Simulation summary

Compound; Symmetry; Method; Result
CaIr5Si3 (calcium iridium silicide); Pnma, #62; r2SCAN; cell volume per atom 15.2 Å^3/atom
LuZrO3F; R-3m, #166; r2SCAN; "shear modulus of elasticity 88.5 GPa; Young's modulus 230 GPa"